DFT results

compound; space group; system; theory; remark; result
BaCuZnAl; R3m; -; SevenNet-0 (machine-learned potential); without LO-TO splitting; highest optical phonon frequency at Γ 256 cm⁻¹
ordered Ta0.5Nb1.5AsN; Cm; -; PET-OMat-S (machine-learned potential); -; E_f -0.65 eV atom⁻¹
NaBrF2; R-3m; -3.6% biaxial strain parallel to (0001); GGA-PBEsol; -; "absorption edge at α = 10 μm⁻¹ 4.965 eV; reflectivity R(λ = 589 nm) 7.676 %; n(589 nm) 1.766; extinction coefficient at 589 nm 0.003"
K2Li2CuPdS4; Cm; -; optB88-vdW; -; mean density of states in a window of roughly ±0.2 eV centred on EF 0.249 states/eV per atom
AlAu3O6; C2/m; uniaxial [010] strain of +1%; PET-OMAD-S (machine-learned potential); -; V/N 12.1 Å³/atom
TiMo2TaSi4; Pmm2; -; BEEF-vdW; doubtful: it includes the strain energy of another functional's geometry; E_f -0.30 eV atom⁻¹
Fe5Al3; Im-3m; -; MEAM (force field); -; V/N 12.4 Å³/atom
Fe3Pt2Pd5; P4/mmm; -; HSE; -; magnetic moment 1.18 μ_B/atom
Hf3Pd2In3; P-62m; -; HSE03; -; calculated VBM–CBM gap 0.00 eV
La2YBiTe2; Imm2; -; HSE12; -; calculated VBM–CBM gap 0.00 eV
Ca2SbPO6; Cmcm; -; GGA-PBEsol; -; hole effective mass (harmonic mean over directions) 3.191 m_e
Sr2Ag3GaSn4; P-4m2; -; r²SCAN; doubtful; mean density of states in a window of roughly ±0.2 eV centred on EF 0.376 states/eV per atom